{"compound": "monoclinic Sr2Cu2Ga", "space_group": "C2/c, no. 15", "method": "r2SCAN", "imaginary part of the dielectric constant due to interband transitions at 0.5 eV": 72, "imaginary part of the dielectric constant due to interband transitions at 0.75 eV": 48, "imaginary part of the dielectric constant due to interband transitions at 1 eV": 35, "imaginary part of the dielectric constant due to interband transitions at 1.25 eV": 25, "imaginary part of the dielectric constant due to interband transitions at 1.5 eV": 19, "imaginary part of the dielectric constant due to interband transitions at 2 eV": 13}
{"compound": "Cu3GeO4", "space_group": "I-42m", "method": "r2SCAN+U", "imaginary part of the dielectric constant due to interband transitions at 0.5 eV": 11, "imaginary part of the dielectric constant due to interband transitions at 0.75 eV": 12, "imaginary part of the dielectric constant due to interband transitions at 1 eV": 5.6, "imaginary part of the dielectric constant due to interband transitions at 1.25 eV": 3.3, "imaginary part of the dielectric constant due to interband transitions at 1.5 eV": 2.1, "imaginary part of the dielectric constant due to interband transitions at 2 eV": 1.1}
{"compound": "tetragonal LaAgIn6", "space_group": "P4/mmm, no. 123", "method": "r2SCAN", "imaginary part of the dielectric constant due to interband transitions at 3 eV": 16, "imaginary part of the dielectric constant due to interband transitions at 5 eV": 3.8}
{"compound": "tetragonal Rh4CuGa5", "space_group": "P4/mmm, no. 123", "method": "r2SCAN", "imaginary part of the dielectric constant due to interband transitions at 3 eV": 11, "imaginary part of the dielectric constant due to interband transitions at 5 eV": 5.7}
{"compound": "tetragonal Pt2NiGe", "space_group": "I4/mcm, no. 140", "method": "r2SCAN", "imaginary part of the dielectric constant due to interband transitions at 3 eV": 16, "imaginary part of the dielectric constant due to interband transitions at 5 eV": 8.6}
{"compound": "Cu5In", "space_group": "P-62m", "method": "r2SCAN", "imaginary part of the dielectric constant due to interband transitions at 3 eV": 6.3, "imaginary part of the dielectric constant due to interband transitions at 5 eV": 6.7}
{"compound": "IrBi2", "space_group": "Pnnm", "method": "r2SCAN+rVV10", "imaginary part of the dielectric constant due to interband transitions at 0.5 eV": 25, "imaginary part of the dielectric constant due to interband transitions at 0.75 eV": 16, "imaginary part of the dielectric constant due to interband transitions at 1 eV": 20, "imaginary part of the dielectric constant due to interband transitions at 1.25 eV": 18, "imaginary part of the dielectric constant due to interband transitions at 1.5 eV": 18, "imaginary part of the dielectric constant due to interband transitions at 2 eV": 19}
{"compound": "hexagonal TiAgAl6", "space_group": "P-6m2, no. 187", "method": "r2SCAN", "imaginary part of the dielectric constant due to interband transitions at 0.5 eV": 88, "imaginary part of the dielectric constant due to interband transitions at 0.75 eV": 53, "imaginary part of the dielectric constant due to interband transitions at 1 eV": 37, "imaginary part of the dielectric constant due to interband transitions at 1.25 eV": 59, "imaginary part of the dielectric constant due to interband transitions at 1.5 eV": 48, "imaginary part of the dielectric constant due to interband transitions at 2 eV": 35}
{"compound": "monoclinic Y4ScS7", "space_group": "Cm, no. 8", "method": "r2SCAN", "imaginary part of the dielectric constant due to interband transitions at 3 eV": 0.59, "imaginary part of the dielectric constant due to interband transitions at 5 eV": 7.9}
{"compound": "orthorhombic Ta3Ru", "space_group": "Cmcm, no. 63", "method": "r2SCAN", "imaginary part of the dielectric constant due to interband transitions at 3 eV": 18, "imaginary part of the dielectric constant due to interband transitions at 5 eV": 14}
{"compound": "cubic MgHfRuRh", "space_group": "F-43m, no. 216", "method": "r2SCAN", "imaginary part of the dielectric constant due to interband transitions at 3 eV": 11, "imaginary part of the dielectric constant due to interband transitions at 5 eV": 15}
{"compound": "Sc4RhGa3", "space_group": "P4/mmm", "method": "r2SCAN", "imaginary part of the dielectric constant due to interband transitions at 3 eV": 13, "imaginary part of the dielectric constant due to interband transitions at 5 eV": 9.5}